α-quartz SiO2 (P3221), C on Si's site next to F on O's site, charge -1, atom: F with 1 Si at 1.66 Å, part of the defect by PBEsol ΔSCF on r2SCAN geometries (remark: such values missed their lab check, which had only other elements) → F 1s core-level shift with respect to F_O in the +1 charge state -6.23 eV
a-HfO2 (6.7 OH/nm²), F atom (bonded to Hf of the surface; accepting an H bond from O) of reacted HF (split into F (on Hf) and H (on O)), surface coverage 0.84 nm⁻² by r2SCAN ΔSCF on r2SCAN+rVV10 geometries (remark: not checked against measurements; one small patch, and a learned potential made the glass; other products may be lower) → EB(F 1s) − EB(F 1s, F bonded to H in HF gas) -5.55 eV, F 1s initial-state shift vs. H-bound F in HF(g) -1.92 eV, final-state relaxation contribution to the F 1s chemical shift from fluorine bonded to hydrogen in the free HF molecule -3.63 eV